Computed values

Q: What does PBEsol on r2SCAN+rVV10 geometries give for an unsupported 8-cation-layer (011) slab cleaved from ferroelectric o-HfO2 (Pca21) (c-axis polarization, 37 Å² cell, 2 H2O added to each surface, 1 H⁺ relocated from the positively poled to the negatively poled surface) (remark: not checked against measurements; sensitive to the arrangement of H)?
A: The vacuum level at the polarization's positive face minus that at its negative face is 1.25 eV.

Task: estimate the LDA on r2SCAN+rVV10 geometries result for a free-standing (001) film of 6 cation layers cut from polar orthorhombic (Pca21) ZrO2 (polar axis c, 1×2 cell, with 2 × (OH⁻ added on the positive face and H⁺ added on the negative face) per 53 Å² cell) (remark: not checked against measurements; sensitive to the arrangement of H).
Answer: vacuum level at the polarization's positive face minus that at its negative face 0.91 eV

Q: What does HSE06 on r2SCAN+rVV10 geometries give for an unsupported 6-cation-layer (001) slab cleaved from ferroelectric o-Hf0.5Zr0.5O2 (Pca21) (after uptake of 2 H2O on each of the two surfaces of a 26 Å² cell, polar axis [001], Hf and Zr occupying alternate planes, face polarity assigned from the original cut) (remark: not checked against measurements; the film left that phase as it relaxed, and what it became depends on the search; sensitive to the arrangement of H)?
A: The vacuum level at the polarization's positive face minus that at its negative face is 0.00 eV.